Q: What does r2SCAN give for KMgAsO3 (P213)?
A: The magnetic moment per atom is 0.00 μB/atom.

Q: What does r2SCAN+rVV10 give for ordered K₀.₅Na₀.₅H (Fd3̄m, cubic)?
A: The D_calc is 1.51 g cm⁻³ and the cohesive energy of the solid is 1.95 eV/atom.

Q: What does r2SCAN+rVV10 give for InSb₂S₄Cl (P2₁/m, monoclinic)?
A: The conduction-band effective mass is 0.57 m0.

Task: estimate the HSE06 result for YP₈I₃ (P1̄, triclinic).
Answer: calculated E_gap 0.72 eV

Task: estimate the r2SCAN result for KLiBe2F6 (I4).
Answer: magnetic moment per atom 0.00 μB/atom

Task: estimate the r2SCAN with spin-orbit coupling result for Li2GePo3 (Cmc21).
Answer: bandgap computed using r2SCAN with SOC 0.20 eV

Q: What does r2SCAN give for Zn₅Te₄I₂ (P4̄m2, tetragonal)?
A: The hole effective mass in the heaviest direction is 3.16 m0, the splitting between the top two valence bands at the VBM is 0.00 eV, the smallest vertical gap to the next band up among states near the conduction band edge is 0.71 eV, the minimum splitting between the top two valence bands near the VBM is 0.00 eV and the electron effective mass averaged in the layer plane from r2SCAN is 0.16 m0.

Task: estimate the HSE06 result for Cu₃In₃Te₄I₄ (P4̄, tetragonal).
Answer: calculated E_gap 1.52 eV

Task: estimate the HSE06 result for HfZrSe₃S₃ (Pm, monoclinic).
Answer: calculated E_gap 1.26 eV

Q: What does time-dependent LDA give for CsEuCl₃ (Pm3̄m, cubic)?
A: The TDDFT principal electron energy-loss peak position is 22.0 eV.

Q: What does HSE06 give for KBiZr₂O₆ (R3, rhombohedral)?
A: The calculated E_gap is 4.79 eV.

Task: estimate the r2SCAN+D4 result for Bi₂PtTe₂Se₃ (P3̄m1, trigonal).
Answer: magnetic moment per atom 0.00 μB/atom

Task: estimate the r2SCAN result for Ti₃NiH₄ (P4/mmm, tetragonal).
Answer: maximum local magnetic moment 0.34 μ_B, μ0M 0.18 T, absolute value of the spin polarization at EF 3 % and ferromagnetic stabilization energy relative to the lowest competing magnetic order 15 meV per magnetic atom

Q: What does r2SCAN+rVV10 give for Cd₂P₂Se₆ (R3̄, rhombohedral)?
A: The ΔEf is -0.41 eV/atom.

Q: What does r2SCAN give for Ba₂TaSbO₆ (R3, rhombohedral)?
A: The D_calc is 6.91 g cm⁻³, the formation energy ΔEcp relative to the most competing phases is 110 meV atom⁻¹ and the cohesive energy of the solid is 5.90 eV/atom.

Q: What does r2SCAN give for La₂CoNiGa (Imm2, orthorhombic)?
A: The magnetic moment per atom is 0.29 μB/atom.

Q: What does r2SCAN give for PbSbTe2 (P4/mmm)?
A: The calculated E_gap is 0.00 eV.

Task: estimate the r2SCAN result for Ba3TiS4F2 (P-1).
Answer: ΔEf -2.69 eV/atom

Q: What does BEEF-vdW give for ThAsPo₂ (Cmcm, orthorhombic) (compare: mixture)?
A: The BEEF-vdW formation energy is -0.686 eV/atom, the BEEF-vdW ensemble spread in E_form is 0.119 eV/atom, the uncertainty in the energy above the competing-phase mixture is 47 meV atom⁻¹ and the ensemble fraction with E < E(competing-phase mixture) is 5 %.

Task: estimate the r2SCAN+rVV10, averaged at 300 K result for CsSn₂I₄Br (I4/mcm, tetragonal).
Answer: direction-averaged hole mass 1.63 m0

Task: estimate the r2SCAN result for Cs₂WO₄ (P3̄m1, trigonal).
Answer: high-frequency dielectric constant ε∞ 2.65, frequency of the lowest Γ-point optical mode -32 cm-1 and highest Γ-point phonon frequency including LO–TO splitting 948 cm-1

Q: What does a learned potential, quasi-harmonic to first order, on a structure that the potential relaxed and DFT didn't give for CaAgBi (Pnma, orthorhombic)?
A: The mean linear thermal expansivity at 300 K calculated with a machine-learned force field (MLFF) is 19.6 ppm/°C, the Grüneisen γ (300 K, ML potential) is 1.91, the thermal pressure coefficient at 300 K from a machine-learning potential is 2.97 MPa/K, the MLIP-predicted coefficient of thermal expansion αa at 300 K is 19.6 ppm/°C, the linear thermal expansion coefficient along the b axis at 300 K from a machine-learned potential is 34.3 ppm/°C and the thermal expansion coefficient along the c axis at 300 K from a machine-learned potential is 4.8 ppm/°C.

Task: estimate the r2SCAN+rVV10 result for Hg₂Cd (I4/mmm, tetragonal).
Answer: D_calc 12.45 g cm⁻³, formation energy ΔEcp relative to the most competing phases 0 meV atom⁻¹, cohesive energy of the solid 0.95 eV/atom and N(EF) 0.27 per eV per atom

Q: What does r2SCAN, of the electrons alone, at long wavelengths give for Ra₃Ga₃NbSi₂O₁₄ (P1, triclinic)?
A: The refractive index (RI) is 1.848 and the linear birefringence is 0.052.

Q: What does r2SCAN give for AlSbO₄ (Cmmm, orthorhombic)?
A: The conduction-band effective mass is 0.32 m0.

Task: estimate the HSE06 result for Cs3SbO4 (Pnma).
Answer: calculated E_gap 4.65 eV

Task: estimate the r2SCAN+rVV10 result for Rb₃CuS₂ (R3̄c, rhombohedral).
Answer: magnetic moment per atom 0.00 μB/atom

Task: estimate the HSE06 result for Rb₃Cu₃Sb₂ (R3̄m, rhombohedral) (non-spin-polarized).
Answer: ΔEf -0.31 eV/atom

Task: estimate the r2SCAN+rVV10 result for Na2SrBe2H8 (R-3m).
Answer: magnetic moment per atom 0.00 μB/atom

Q: What does r2SCAN+rVV10 give for RbAgSb₂Te₄ (R3̄m, rhombohedral)?
A: The D_calc is 6.10 g cm⁻³, the formation energy ΔEcp relative to the most competing phases is 25 meV atom⁻¹ and the cohesive energy of the solid is 2.79 eV/atom.

Task: estimate the HSE06 result for SrCdBiH (P3̄m1, trigonal).
Answer: calculated direct band gap 0.52 eV

Task: estimate the r2SCAN result for LuMgF₅ (C2/c, monoclinic) (remark: without LO-TO splitting).
Answer: highest phonon wavenumber at q = 0 (without LO–TO splitting) 583 cm-1